Simulation summary

diamond (C), palladium at a substitutional site (Pd$_\text{C}$), defect density 1e20 cm-3, -1 charge state, 3 unpaired spins, electron-phonon scattering not included | r²SCAN + T-matrix and Boltzmann transport (remark: this method missed its lab check on dopants that give free carriers; leaves out scattering by the defect's spin or reorientation) | ⟨τ$_{ph}$-def⁻¹⟩ at 4 THz (mass difference only): 4.5 ns⁻¹ | ⟨τ$_{ph}$-def⁻¹⟩ at 6 THz (mass difference only): 64 ns⁻¹ | ⟨τ$_{ph}$-def⁻¹⟩ at 8 THz (mass difference only): 860 ns⁻¹ | ⟨τ$_{ph}$-def⁻¹⟩ at 12 THz (mass difference only): 120 ns⁻¹ | ⟨τ$_{ph}$-def⁻¹⟩ at 16 THz (mass difference only): 62 ns⁻¹ | ⟨τ$_{ph}$-def⁻¹⟩ at 24 THz (mass difference only): 76 ns⁻¹
acidic Ga–P hydrolysis (cluster: Ga(OH)$_{2}$(H$_{2}$O)-PH$_{2}$, model for: GaP, etchant: aq. H$_{3}$O⁺), no further explicit waters, etchant at 1 mol/L, hydrolysis | ωB97M-V/C-PCM//B3LYP-D4 (remark: this method missed its lab check; the metal has fewer neighbors than in many solids, so may react far more easily than its film; the metal may hold too few waters; with so few waters the separated reactants lie too high, so the etchant seems too reactive; ωB97M-V's barriers on metals are below measured ones) | overall free-energy barrier ΔG‡ (25 °C, largest climb from the reactants or any earlier minimum): 79.6 kJ mol⁻¹ | base-10 logarithm of the per-bond Eyring rate in s⁻¹ at 25 °C and an etchant concentration of 1 mol L⁻¹: -1.2
Si(100)-(2×1), with one H on each dimer atom, adsorbed product of the step Si-H* + RuCp2 → Si-Ru(C5H5)* + CpH, coverage 0.85 per nm² | r²SCAN on r²SCAN+rVV10 geometries (remark: the product may have lower forms) | change in the vacuum energy level from the adsorbate-free to the adsorbate-covered surface: -0.67 eV
the gas-phase ion-pair formation e⁻ + WH2F2 → WHF2⁺ + H⁻ + e⁻ | r²SCAN-D4//ωB97X-D3(BJ) (remark: not checked against measurements; a ground state's spin is unsure) | thermochemical threshold at 0 K: 10.45 eV